Computed values

Compound & System & Functional & Remark & Result \\
\hline
SnGeSeTe in SnS-type monolayer form, Ge and Te up, Sn and Se down & with the polar displacement turned along the zigzag axis, on the polar form's lattice & DFT (LDA) & not checked against measurements & energy relative to the polar form 1.38 meV per 4-atom cell \\
PbSnSeTe in SnS-type monolayer form, Sn and Se up, Pb and Te down & lowest form kept from a search in a 2×2 cell, on the polar form's lattice, space group Cmm2 & r²SCAN+rVV10 & not checked against measurements; only roughly relaxed, and may have returned to the polar or another known form & energy relative to the polar form -11.00 meV per 4-atom cell; magnitude of the electrostatic potential step across it 0.38 V; thickness between its outer atomic planes 2.95 Å \\
monolayer of SnS-type PbGeTe$_2$ whose upper sublayer holds Ge and Te and whose lower sublayer holds Pb and Te & nonpolar reference, at the polar phase's lattice & r²SCAN+rVV10 & not checked against measurements & energy relative to the polar form 151.70 meV per 4-atom cell \\
monolayer of SnS-type SiGeS$_2$ whose upper sublayer holds Si and S and whose lower sublayer holds Ge and S & nonpolar reference, at the polar phase's lattice & DFT-r2SCAN & not checked against measurements; the gap closes away from the polar form, so it's sensitive to the k-mesh & energy relative to the polar form 1359.56 meV per 4-atom cell \\
monolayer of SnS-type PbGeSe$_2$ whose upper sublayer holds Ge and Se and whose lower sublayer holds Pb and Se & PE phase, fully optimized cell & r²SCAN+rVV10 & not checked against measurements & energy relative to the polar form 139.54 meV per 4-atom cell \\
SnSiSeTe in SnS-type monolayer form, Si and Te up, Sn and Se down & nonpolar reference, at the polar phase's lattice & HSE06 on r²SCAN+rVV10 geometries & not checked against measurements & energy relative to the polar form 170.77 meV per 4-atom cell \\
SnGeSSe in SnS-type monolayer form, Ge and Se up, Sn and S down & nonpolar reference, at the polar phase's lattice & DFT (LDA) & not checked against measurements & energy relative to the polar form 17.78 meV per 4-atom cell \\
SnSiSSe in SnS-type monolayer form, Si and S up, Sn and Se down & nonpolar reference, at the polar phase's lattice & r²SCAN+rVV10 & not checked against measurements; the gap closes away from the polar form, so it's sensitive to the k-mesh & energy relative to the polar form 1104.74 meV per 4-atom cell \\